Calculated properties

Calculations on Ag4V2O7 (silver pyrovanadate) (Pbca) with RPBE (remark: it relaxed far from the starting structure) yield a cell length a of 11.860 angstrom, a cell length b of 16.495 angstrom and a c lattice constant of 20.803 angstrom.
With LDA, we obtain for In(OH)3 (indium trihydroxide) (R-3) a volume of 8.5 A^3/atom.